DFT results

neodymia (Nd2O3) in R-3 / r²SCAN / G-modulus 51 GPa / Young modulus 135 GPa
Ni9ZnGa2 in P4/mmm / r²SCAN / G-modulus 86 GPa / Young modulus 225 GPa
Ta13W6Pb in P4/mmm / r²SCAN+rVV10 / G-modulus 64 GPa / Young modulus 175 GPa
LaNb3O6 in P63/mcm / r²SCAN / G-modulus 94 GPa / Young modulus 238 GPa